r²SCAN+rVV10 run on OH-terminated amorphous HfO2 (6.7 OH nm⁻²), N atom (in C12H29N3Ta; bonded to 2 C and Ta; one of 2 alike) of the adsorbed product of the step O-H* + Ta(NtBu)(NEt2)3 → O-Ta(NtBu)(NEt2)2* + HNEt2, θ = 0.84 nm⁻² (remark: one small patch, and a learned potential made the glass; the product may have lower forms) finished: shortest N-C bond distance = 1.45 Å, longest N-C bond distance = 1.46 Å, d_N-Ta = 2.04 Å, Δz above the uppermost heavy atom of the adsorbate-free surface = 2.7 Å
r²SCAN+rVV10 run on OH-terminated amorphous InGaZnO4 (6.9 OH nm⁻²), N atom (bonded to 2 C and Ga) of intact adsorbed Ga(NMe2)3, θ = 0.86 nm⁻² (remark: one small patch, and a learned potential made the glass; the surface is metastable, as it has a lower form; a bond of the surface opens) finished: shortest N-C bond distance = 1.45 Å, longest N-C bond distance = 1.46 Å, d_N-Ga = 1.88 Å, Δz above the uppermost heavy atom of the adsorbate-free surface = 2.2 Å
r²SCAN+rVV10 run on bare (0001) β-Si3N4, N atom (bonded to 2 C and Zr, and to Si of the surface; one of 3 alike) of intact adsorbed ZrCp(NMe2)3, θ = 0.67 nm⁻² (remark: the surface is metastable, as it has a lower form; partly dissociated, with a bond stretched by over 18%) finished: shortest N-C bond distance = 1.48 Å, longest N-C bond distance = 1.49 Å, d_N-Zr = 2.40 Å, adsorbate–substrate bond distance d(N–Si) = 1.80 Å, Δz above the uppermost heavy atom of the adsorbate-free surface = 1.4 Å
r²SCAN+rVV10 run on 0.25 ML O(hcp)/Ru(0001)-(2×2), N atom (bonded to 2 C and Mo, and to Ru of the surface; one of 2 alike) of intact adsorbed Mo(NtBu)2(NMe2)2, θ = 0.57 nm⁻² finished: shortest N-C bond distance = 1.47 Å, longest N-C bond distance = 1.48 Å, d_N-Mo = 2.27 Å, adsorbate–substrate bond distance d(N–Ru) = 2.23 Å, Δz above the uppermost heavy atom of the adsorbate-free surface = 1.1 Å